DFT results

Crystal, Space group, System, Functional, Result
MnReS4, P-1, -, LDA, calculated minimum vertical band gap 0.656 eV
TaTi4C5, I4/mmm, +0.8% biaxial strain in the (100) plane, GFN1-xTB (tight binding), ⟨σ_∥⟩ (tension positive) 4.270 GPa
AgAu2Sn, No. 160, -, PBEsol, average volume per atom 19 Å³/atom
dolomite CaMgC2O6, -, -3.6% biaxial strain in the (0001) plane, PBEsol, E(ε) − E(0) 19.29 meV atom⁻¹; ⟨σ_∥⟩ (tension positive) -7.958 GPa
Fe3Ni3Cd2C2, No. 99, -, PET-OMat-S (machine-learned potential), formation energy from the elements 0.1 eV/atom
ordered Mg0.5Cd0.5B2H8, No. 35, -, LDA, calculated minimum vertical band gap 4.233 eV
BTaC2, No. 186, -, RPBE, average volume per atom 11 Å³/atom
ferroelectric sodium nitrite, -, +0.8% uniaxial strain along [001], MACE-MPA-0+D3(BJ) (machine-learned potential), frequency of the lowest Γ-point optical mode (negative values denote imaginary frequencies) 136.2 cm⁻¹